According to DFT-PBE, cubic barium metatitanate (+2.4% biaxial (111) strain at constant perpendicular cell length) has an E(ε) − E(0) of 17.06 meV atom⁻¹ and a mean in-plane stress (negative in compression) of 8.648 GPa.
At the DFT-PBEsol level, InNbO4 (Cmmm) (+2% biaxial strain in the (001) plane) shows a lattice parameter a of 6.898 Å, a lattice constant b of 7.119 Å, a unit-cell edge length c of 3.100 Å, a mass density of 5.928 g/cm^3, a mean nearest-neighbour distance of 2.016 Å and a shortest Nb–X distance (X in the first shell) of 1.981 Å.